Calculated properties

[r²SCAN] weberite-type Nd3NbO7 (No. 62): vibrational free energy (50 K) = 58 meV/atom, vibrational free energy (100 K) = 56 meV/atom, vibrational free energy (200 K) = 45 meV/atom, vibrational free energy (298 K) = 25 meV/atom, vibrational free energy (600 K) = -71 meV/atom, vibrational free energy (1000 K) = -256 meV/atom
[r²SCAN] orthorhombic Zn7P10 (No. 43): vibrational free energy (50 K) = 43 meV/atom, vibrational free energy (100 K) = 40 meV/atom, vibrational free energy (200 K) = 25 meV/atom, vibrational free energy (298 K) = 0.0 meV/atom, vibrational free energy (600 K) = -117 meV/atom, vibrational free energy (1000 K) = -330 meV/atom
[r²SCAN+U+rVV10] orthorhombic Mo2O5 (No. 59): vibrational free energy (50 K) = 74 meV/atom, vibrational free energy (100 K) = 73 meV/atom, vibrational free energy (200 K) = 65 meV/atom, vibrational free energy (298 K) = 49 meV/atom, vibrational free energy (600 K) = -32 meV/atom, vibrational free energy (1000 K) = -194 meV/atom
[r²SCAN] rhombohedral Mg4SnGe (No. 166): vibrational free energy (50 K) = 33 meV/atom, vibrational free energy (100 K) = 30 meV/atom, vibrational free energy (200 K) = 13 meV/atom, vibrational free energy (298 K) = -15 meV/atom, vibrational free energy (600 K) = -143 meV/atom, vibrational free energy (1000 K) = -371 meV/atom
[r²SCAN+rVV10] trigonal Sr5Bi2Te2S6 (No. 164): vibrational free energy (50 K) = 25 meV/atom, vibrational free energy (100 K) = 20 meV/atom, vibrational free energy (200 K) = -3 meV/atom, vibrational free energy (298 K) = -37 meV/atom, vibrational free energy (600 K) = -185 meV/atom, vibrational free energy (1000 K) = -441 meV/atom
[r²SCAN] tetragonal Na2PtH4 (No. 139): vibrational free energy (50 K) = 129 meV/atom, vibrational free energy (100 K) = 126 meV/atom, vibrational free energy (200 K) = 115 meV/atom, vibrational free energy (298 K) = 98 meV/atom, vibrational free energy (600 K) = 18 meV/atom, vibrational free energy (1000 K) = -134 meV/atom
[r²SCAN] rhombohedral ZnAl10O16 (No. 160): vibrational free energy (50 K) = 91 meV/atom, vibrational free energy (100 K) = 90 meV/atom, vibrational free energy (200 K) = 87 meV/atom, vibrational free energy (298 K) = 78 meV/atom, vibrational free energy (600 K) = 19 meV/atom, vibrational free energy (1000 K) = -110 meV/atom
[r²SCAN+U] MgMn(SeO4)2 (I-4m2): vibrational free energy (50 K) = 71 meV/atom, vibrational free energy (100 K) = 69 meV/atom, vibrational free energy (200 K) = 59 meV/atom, vibrational free energy (298 K) = 41 meV/atom, vibrational free energy (600 K) = -48 meV/atom, vibrational free energy (1000 K) = -221 meV/atom
[r²SCAN] orthorhombic Rb3Al2(PO4)3 (No. 36): vibrational free energy (50 K) = 85 meV/atom, vibrational free energy (100 K) = 82 meV/atom, vibrational free energy (200 K) = 70 meV/atom, vibrational free energy (298 K) = 50 meV/atom, vibrational free energy (600 K) = -40 meV/atom, vibrational free energy (1000 K) = -213 meV/atom
[r²SCAN] TiGeO4 (Cmmm): vibrational free energy (50 K) = 78 meV/atom, vibrational free energy (100 K) = 77 meV/atom, vibrational free energy (200 K) = 71 meV/atom, vibrational free energy (298 K) = 59 meV/atom, vibrational free energy (600 K) = -11 meV/atom, vibrational free energy (1000 K) = -159 meV/atom
[r²SCAN] Be4TeO7 (F-43m): vibrational free energy (50 K) = 105 meV/atom, vibrational free energy (100 K) = 104 meV/atom, vibrational free energy (200 K) = 101 meV/atom, vibrational free energy (298 K) = 93 meV/atom, vibrational free energy (600 K) = 42 meV/atom, vibrational free energy (1000 K) = -77 meV/atom
[r²SCAN] tetragonal CaAu2F8 (No. 124): vibrational free energy (50 K) = 50 meV/atom, vibrational free energy (100 K) = 47 meV/atom, vibrational free energy (200 K) = 31 meV/atom, vibrational free energy (298 K) = 7 meV/atom, vibrational free energy (600 K) = -107 meV/atom, vibrational free energy (1000 K) = -314 meV/atom
[r²SCAN] orthorhombic W2CoB2 (No. 71): vibrational free energy (50 K) = 64 meV/atom, vibrational free energy (100 K) = 62 meV/atom, vibrational free energy (200 K) = 53 meV/atom, vibrational free energy (298 K) = 36 meV/atom, vibrational free energy (600 K) = -53 meV/atom, vibrational free energy (1000 K) = -226 meV/atom
[r²SCAN] trigonal Nd2O2Se (No. 164): vibrational free energy (50 K) = 44 meV/atom, vibrational free energy (100 K) = 41 meV/atom, vibrational free energy (200 K) = 26 meV/atom, vibrational free energy (298 K) = 2 meV/atom, vibrational free energy (600 K) = -112 meV/atom, vibrational free energy (1000 K) = -322 meV/atom
[r²SCAN] cubic CuAlCr4Se8 (No. 216): vibrational free energy (50 K) = 34 meV/atom, vibrational free energy (100 K) = 31 meV/atom, vibrational free energy (200 K) = 15 meV/atom, vibrational free energy (298 K) = -12 meV/atom, vibrational free energy (600 K) = -138 meV/atom, vibrational free energy (1000 K) = -364 meV/atom
[r²SCAN+rVV10] hexagonal CsTlY2S4 (No. 187): vibrational free energy (50 K) = 28 meV/atom, vibrational free energy (100 K) = 23 meV/atom, vibrational free energy (200 K) = 1 meV/atom, vibrational free energy (298 K) = -32 meV/atom, vibrational free energy (600 K) = -177 meV/atom, vibrational free energy (1000 K) = -429 meV/atom